Formula, Space group, Method, Remark, Enthalpy of formation [eV atom⁻¹]
trigonal AlIn5N3As3, "P3m1, No. 156", GGA-PBEsol, -, 0.07
orthorhombic Al2AsSb, "Aem2, No. 39", MACE-MPA-0 (machine-learned potential), -, -0.30
Zr4MoN3, P63/mmc, MACE-MPA-0 (machine-learned potential), -, -1.24
trigonal Sn6Ge5Si5, "P3m1, No. 156", HSE, doubtful: it includes the strain energy of another functional's geometry, 0.12